Within r²SCAN+D4, the (10-14) face of CuBi<sub>2</sub>Sb<sub>2</sub> (R-3m) is found to have a workfunction of 3.97 eV.
Co<sub>5</sub>Ge<sub>2</sub>Sb (I4/mcm) was studied in r2SCAN, where its net magnetic moment μ equals 0.00 Bohr magnetons per atom.
Within r2SCAN, the (111) face of CaLu<sub>2</sub>O<sub>4</sub> (Fd-3m) is found to have a surface energy of 1.69 J/m2.
Within r2SCAN, Pa<sub>2</sub>GeO<sub>6</sub> (P-1) is found to have a net magnetic moment μ of 0.00 Bohr magnetons per atom.
Hf<sub>5</sub>Ta<sub>2</sub>C<sub>6</sub>O<sub>2</sub> (R-3m) was studied in r2SCAN, where its formation enthalpy equals -1.48 eV atom⁻¹.
Within r2SCAN, the (001) face of Ca<sub>4</sub>AlSi<sub>3</sub> (P-1) is found to have a surface energy of 0.52 J/m2.
The (100) face of KBa<sub>3</sub>SbTe<sub>2</sub> (Cc) was studied in r²SCAN+rVV10 (remark: perhaps lowered by a distortion), where its surface energy equals 0.56 J/m2.
Within r2SCAN, the (012) face of perovskite-type cadmium metagermanate is found to have a surface energy of 0.91 J/m2.
Within r²SCANh, Ge<sub>6</sub>Si<sub>6</sub>PS<sub>26</sub> (P1) is found to have a net magnetic moment μ of 0.00 Bohr magnetons per atom.
Within r²SCAN+rVV10, the (010) surface of K3BiO (C2/m) is found to have a surface energy of 0.33 J/m2.
Within r2SCAN, LaPb<sub>7</sub> (P4/mmm) is found to have a formation enthalpy of -0.26 eV atom⁻¹.
KRh<sub>2</sub>HgPb<sub>5</sub> (I4/mcm) was studied in r2SCAN, where its atomic volume equals 28.3 Å3/atom.
Zn<sub>2</sub>SiS<sub>4</sub> (I-4) was studied in r²SCAN+U, scaled to measurement, where its E<sub>em</sub>(Mn²⁺) from r²SCAN+U equals 2.20 eV.
TiTaW3Cd (P4/nmm) was studied in PBEsol, where its atomic volume equals 16.7 Å3/atom.
Within r²SCAN+U, LiMg<sub>2</sub>Al<sub>2</sub>VO<sub>8</sub> (Imm2) is found to have a shear modulus μ of 63 GPa and a Young's modulus of 156 GPa.
W<sub>2</sub>Te<sub>2</sub>SeS (P2<sub>1</sub>/c) was studied in HSE06, where its computed VBM–CBM gap equals 1.28 eV.